We ran r2SCAN+rVV10 on the (001) surface of Cs2GaAlTe4 (C2/c) and found that its χ (semilocal DFT) is 2.52 eV and its ionization potential (semilocal DFT) is 4.45 eV.
When the (100) surface of LaDyO3 (Pnma) is calculated with r2SCAN+rVV10 (remark: 4f levels left out), the χ (semilocal DFT) is 0.88 eV and the ionization potential (semilocal DFT) is 5.83 eV.
When HfSr2SiO6 (100) (#225) is calculated with r2SCAN (remark: from the mean of two faces 2.3 eV apart; about 0.9 eV more on a face of like energy), the χ (semilocal DFT) is 0.06 eV and the ionization potential (semilocal DFT) is 4.98 eV.
We ran r2SCAN+rVV10 on the (11-20) face of KGaBr4 (potassium gallium bromide) (#161) and found that its χ (semilocal DFT) is 3.34 eV and its ionization potential (semilocal DFT) is 7.51 eV.
We ran r2SCAN+rVV10 on MoDyO4Br (100) (#2) (remark: 4f levels left out) and found that its χ (semilocal DFT) is 5.29 eV and its ionization potential (semilocal DFT) is 7.34 eV.
We ran r2SCAN on monoclinic TaLaO4 (100) and found that its χ (semilocal DFT) is 2.25 eV and its ionization potential (semilocal DFT) is 6.22 eV.
When the (10-1) face of Sc2TiO5 (scandium titanium oxide) (#15) is calculated with r2SCAN (remark: about 0.9 eV more on a face of like energy), the χ (semilocal DFT) is 3.33 eV and the ionization potential (semilocal DFT) is 6.76 eV.
We ran r2SCAN+rVV10 on TcBi3BaNa2O13 (0001) (#147) and found that its χ (semilocal DFT) is 6.85 eV and its ionization potential (semilocal DFT) is 8.68 eV.
When the (111) face of Lu4Zr3O12 (lutetium zirconium oxide) (#2) is calculated with r2SCAN+rVV10, the χ (semilocal DFT) is 2.05 eV and the ionization potential (semilocal DFT) is 6.62 eV.
We ran r2SCAN+rVV10 on β-Mo2NdRbO8 (010) (remark: 4f levels left out) and found that its χ (semilocal DFT) is 1.86 eV and its ionization potential (semilocal DFT) is 5.90 eV.
We ran r2SCAN+rVV10 on cubic AlP (110) and found that its χ (semilocal DFT) is 4.09 eV and its ionization potential (semilocal DFT) is 5.95 eV.
When Ti2BaNa4Si10B2O30 (100) (#2) is calculated with r2SCAN+rVV10, the χ (semilocal DFT) is 3.01 eV and the ionization potential (semilocal DFT) is 7.08 eV.